Within LDA on r2SCAN+rVV10 geometries, a shorted capacitor of polar (Pca21) Hf0.5Zr0.5O2 (001) between W(110) electrodes (8 cation planes thick, ordered alloy, bcc W strained to fit the film, abrupt single-domain model, polarization counted from cubic fluorite, with V in place of all the outermost cations and 1/2 O added for each outermost cation at its top interface, at the bottom electrode) (remark: the same calculation in r2SCAN+rVV10 missed its lab check; sensitive to spin; includes any change in the interface's bonding) is found to have a change in the interfacial barrier E$_C$ − E$_F$ on ferroelectric switching (P away from minus toward the electrode) of -0.38 eV.

The band of the rock of CH3 bonded to N (mixed with the antisymmetric deformation of CH3 bonded to N; the highest in wavenumber of 3 such; 3 modes per cell) at the reacting site after the step Ge-O-H* + Hf(NMe2)4 → Ge-O-Hf(NMe2)3* + HNMe2 (earlier: GeCl4 binds at O-H and loses Cl as HCl, then H2O replaces the grafted group's Cl with OH, releasing HCl (three times)) on α-cristobalite SiO2(101) with 4.9 single silanols per nm² (1.6 nm² cell) was studied in r2SCAN+rVV10 (remark: the product may have lower forms), where its fraction of the band's vibrational character from the assigned motion equals 68 %.

N$_2$H$_4$ adsorbed on (CH$_3$)$_3$CN-precovered Mo(321) with 3.0 (CH$_3$)$_3$CN per nm² (in-plane cell area 1.67 nm²) was studied in rev-vdW-DF2 (remark: this method missed its lab check on clean surfaces; the layer has a lower arrangement that the search missed; the search may have missed a lower arrangement of the layer; the clean surface's cell may differ in width), where its change in adsorption energy relative to the clean surface (positive = weaker binding) equals 0.26 eV.

Within DFT-r2SCAN, Cl substituting for Cu at the coincidence interface of Al-terminated θ-CuAl2(001) with Ta-terminated WC-type TaN(0001) (one solute atom per 1.08 nm², matched at 3:15 surface cells, rotated by 15°, TaN strained by 0.1% and -3.7%) (remark: not checked against measurements; an idealized interface, with no sites tried inside the TaN; the solute relaxes over 1 Å off that site) is found to have a segregation energy from its most stable form, off the lattice sites beside an empty Cu site, in bulk CuAl2 (negative if bound) (most stable site) of -1.67 eV.

The etch step F(g) → F (on its neighbour Si), with the surface's Si-Si parted (the first reaction of F• near the Ge-Si back bond of (*Si)2(*SiF)GeF; Ge in place of the reacting Si atom) on Si(100)-(2×1), with one F on each dimer atom (1.18 nm² cell) was studied in r2SCAN+rVV10, where its bond length of the newly formed Si–F bond in the product state equals 1.63 Å.

Within optB86b-vdW on r2SCAN geometries, Hf$_{Ta}$ in hexagonal AlTa$_2$C (space group P6$_3$/mmc) (remark: not checked against measurements) is found to have a solution energy of Hf relative to bulk Hf and bulk Ta of -0.46 eV.

Within PBEsol on HSE06 geometries, the As$_{Ge}$–V$_{O}$ center in argutite (GeO$_2$) (charge 0, spin 1/2, about Cs symmetry, nucleus: O with 1 As at 1.90 Å and 2 Ge at 1.90 to 1.95 Å, 4.38 Å from the atom with the most spin) (remark: this charge is never the stable one) is found to have an a$_{iso}$(¹⁷O) of -15.1 MHz, an anisotropic part b of the ¹⁷O hyperfine interaction (A∥ = a$_{iso}$ + 2b) of -2.66 MHz, a ¹⁷O quadrupolar coupling constant C$_Q$ of 8.52 MHz and a spin density integrated over the atom's Voronoi cell of 0.017 electrons.

An ordered monolayer of the amine C8H19N (R-NH2 → RNH2*, R = octyl) on bare CoSi2(111), ending in a Si-Co-Si trilayer (2-molecule cell, 4.1 molecules/nm²) was studied in rev-vdW-DF2 (remark: not checked against measurements), where its work function Φ of the uncoated substrate equals 5.32 eV.

The Sc$_{Al}$–V$_{Al}$ center in wurtzite AlN (space group P6$_3$mc) (N↑ − N↓ equivalent to 2 μB at q = -1 and 1 μB at q = -2) was studied in HSE06 + one-dimensional multiphonon theory (remark: the carrier changes its orbital on the way; from an extrapolated curve; other routes probably dominate; such values missed their lab check badly, and real capture can be far faster), where its hole capture cross section by direct multiphonon emission at 300 K for the defect in charge state -2 equals 5e-22 cm², its hole capture cross section by direct multiphonon emission at 150 K for the defect in charge state -2 equals 3.8e-22 cm², its hole capture cross section by direct multiphonon emission at 450 K for the defect in charge state -2 equals 1.4e-21 cm², its C$_p$ (300 K, direct multiphonon capture, defect charge q = -2 before capture) equals 4.6e-15 cm³/s and its E$_a$(σ$_p$) near 300 K, q = -2 before capture equals 0.04 eV.

The etch step H(g) → H (on the site's neighbour N), with none of the surface's bonds parted (the first reaction of H• near the Si-N back bond (to *NH) of (*N)2(*NH)SiF) on non-crystalline Si$_3$N$_4$ with areal densities of 4.3 fluorine atoms/nm² and 4.3 NH groups/nm² (near the site: one N that starts bonded to H at 1.01, Si at 1.69 and Si at 1.71 Å, 1.16 nm² cell) was studied in r2SCAN+rVV10 (remark: one patch of a glass that a learned potential made; one site of one small amorphous model; the surface is metastable, as it has a lower form), where its transition-state Hirshfeld charge of the reacting hydrogen atom equals -0.01 e.

An O atom (bonded to 1 In and 2 Ga; to 1 In and 3 Ga without the defect; 3.68 Å from the defect) at an O vacancy holding two H (charge +2; as one H on metal and a hydroxyl; the missing O was bonded to 2 In and 2 Ga; nearest metals Ga at 1.9 Å, Ga at 2.4 Å, In at 2.5 Å, In at 3.0 Å and In at 3.4 Å) in amorphous In-Ga-Zn oxide (In:Ga:Zn = 2:3:1) was studied in DFT-r2SCAN (remark: not checked against measurements; a learned potential made the glass; without the cell's charged background, about 0.2 eV higher per unit of positive charge; with the core hole its sign may differ), where its O 1s XPS binding energy shift (initial-state approximation) referenced to the mean of all O sites in the defect-free film equals 0.58 eV and its initial-state O 1s core-level binding energy shift relative to the same atom in the defect-free structure equals 0.10 eV.

Within DFT-HSE06, a Ge_2Si≡Ge• centre near the interface of SiO$_2$ on relaxed Si$_{0.25}$Ge$_{0.75}$(001) (0.5 Å into the Si0.25Ge0.75 from interface 2, total charge 0, reaction: Ge• + HCl → Ge-Cl + H) (remark: one path at one site in one model; the released atom ends up bonded, not free; an end point may not be fully relaxed; not checked against measurements) is found to have a final-state energy relative to the isolated neutral dangling bond and gas-phase HCl of 0.01 eV.

Within DD-RSH-CAM, interstitial Ni in galena (PbS) (space group Fm-3m) (remark: this charge state isn't settled) is found to have a nearest-neighbor Ni-S distance (charge state +2) of 2.39 Å.

An O atom (neighbours Ga at 1.93 Å (which has 4 O), Zn at 1.98 Å (4 O), In at 2.27 Å (5 O), In at 2.31 Å (6 O); 2.77 Å from the defect) at an O vacancy (charge +2; the missing O was bonded to 2 In, 1 Ga and 1 Zn; nearest metals In at 1.9 Å, Ga at 2.0 Å, In at 2.6 Å, In at 2.9 Å and Zn at 3.2 Å) in amorphous phase of In-Ga-Zn-O with 3:1:2 cation stoichiometry was studied in HSE06 ΔSCF on r2SCAN geometries (remark: not checked against measurements; a learned potential made the glass; includes a lasting rearrangement of the glass; without the cell's charged background, about 0.2 eV higher per unit of positive charge), where its ΔBE(O 1s) relative to the O mean in the defect-free film equals 0.76 eV.

P42/nmc Hf$_{0.5}$Zr$_{0.5}$O$_2$ containing 12.5 cation% Gd, 6.25 cation% Si and compensating vacancies on 3.12% of O sites (zero stress, one Hf$_{13}$Zr$_{13}$Gd$_4$Si$_2$O$_{62}$ special quasirandom structure (SQS)) was studied in DFT-r2SCAN (remark: the same calculation in r2SCAN+rVV10 missed its lab check; the tetragonal cell is distorted, and is tetragonal only on average), where its average low-frequency dielectric constant at constant strain equals 31.6, its lowest principal static dielectric constant at constant strain equals 26.8, its intermediate principal component of the static permittivity tensor (clamped) equals 33.3 and its largest principal low-frequency dielectric constant, clamped (fixed strain) equals 34.6.

Within DD-PBE0 on HSE06 geometries, the Ag$_{Zn}$–N$_{O}$ center in wurtzite ZnO (space group P6$_3$mc) (charge -1, spin 1/2, about C3v symmetry, nucleus: O with 4 Zn at 1.95 to 1.99 Å, 3.29 Å from the atom with the most spin, mean of 6 alike) is found to have an a$_{iso}$(¹⁷O) of 1.69 MHz, an anisotropic part b of the ¹⁷O hyperfine interaction (A∥ = a$_{iso}$ + 2b) of -0.18 MHz, a ¹⁷O quadrupolar coupling constant C$_Q$ of -0.34 MHz and a spin density integrated over the atom's Voronoi cell of -0.001 electrons.

P-site-doped InP (F-43m) with 3.1×10²⁰ N atoms per cm³ (1.56% of that sublattice) (periodic neutral dopants, pristine r2SCAN+rVV10 cell) was studied in DFT-r2SCAN (remark: not checked against measurements), where its average linear lattice strain if the cell were allowed to relax equals -0.241 %, its solute lattice expansion coefficient (linear strain per solute number density) equals -7.85 Å³ and its calculated bandgap variation arising from impurity-induced lattice strain alone equals 0.042 eV.

C on O's site next to Ti on Zr's site in monoclinic ZrO2 (space group P21/c) (in its lowest form at each charge) was studied in DFT-HSE06 (remark: its two charges lie on unlike sites or axes; not checked against measurements), where its (+4/+2) CTL above the VBM equals 2.49 eV, its dε(+4/+2)/dP, referenced to the VBM equals -35 meV/GPa and its pressure coefficient of E$_C$ − ε(+4/+2) equals 32 meV/GPa.

V$_{Zn}$ in zinc-blende ZnS (space group F$\bar{4}$3m) (N↑ − N↓ equivalent to 1 μB at q = +1 and 0 μB at q = 0) was studied in r2SCAN + one-dimensional multiphonon theory with HSE06 coupling (remark: the spin is unsure; one charge would lose its carrier to a band; such values missed their lab check badly, and real capture can be far faster), where its hole capture cross section by direct multiphonon emission at 300 K for the defect in charge state 0 equals 9.8e-16 cm².

the reaction Al(CH3)3F* + WF5* → Al(CH3)2F* + W(CH3)F5* on W(110) was studied in RPBE//rev-vdW-DF2 (remark: this method puts whole depositions too far uphill; a pose with a barely broken bond is lower; a bond is so stretched that an adsorbate may be little more than its pieces), where its surface reaction energy ΔE, each adsorbate in its own cell equals 0.46 eV.

Within HSE06 on r2SCAN geometries, a struck As lattice atom in cubic AlAs (space group F$\bar{4}$3m) (single 14.3 eV recoil event, 4 Al nearest neighbours, 144-atom supercell at 0 K, initial velocity ~3° from [111] and 68° from the vector to one of those neighbours, aimed to miss the Al atom 4.2 Å ahead by 2.1 Å) (remark: not checked against measurements) is found to have an excess energy of the relaxed damaged cell over the undamaged cell of 5.04 eV.

the gas-phase ligand exchange TaCp(CO)4 + AlCl3 → TaCl(CO)4 + AlCpCl2 was studied in ωB97X-D3(BJ), where its distance between the newly bonded Ta and Cl atoms in the first product equals 2.32 Å, its MBO of the newly formed Ta–Cl bond in product 1 equals 1.09, its Ta Hirshfeld charge (first product) equals 0.32 e, its Al–C internuclear separation for the new bond in the second-listed product equals 2.19 Å, its Mayer's bond order for the new aluminum-carbon bond in the second-listed product equals 2.18 and its q(Al) (Hirshfeld, second product) equals 0.46 e.

an N vacancy with added H near the interface of Si3N4 on the polar faces of Al0.25Ga0.75N (1.4 Å into the amorphous Si3N4 from interface 2, the N face, (000-1), of Al0.25Ga0.75N against Si3N4) was studied in DFT-r2SCAN (remark: one site in one model; one charge is only metastable; the passivant doesn't stay bonded at the defect; its depth differs with its charge; the same calculation in HSE06 missed its lab check), where its +2/+1 trap level above the Al$_{0.25}$Ga$_{0.75}$N valence band edge equals 4.31 eV.

The band of the bend of OH bonded to Hf and two La (the highest in wavenumber of 4 such; one mode per cell) at the reacting site before the step O-HfCl3* + H2O → O-HfCl2(OH)* + HCl (earlier: HfCl4 binds at O-H and loses Cl as HCl) on hydroxylated hexagonal La2O3(0001), with 10.0 OH per nm² (1.2 nm² cell) was studied in DFT-PBEsol (remark: such values missed their lab check in r2SCAN+rVV10; one of several forms of this termination), where its harm. freq. equals 817 cm^-1.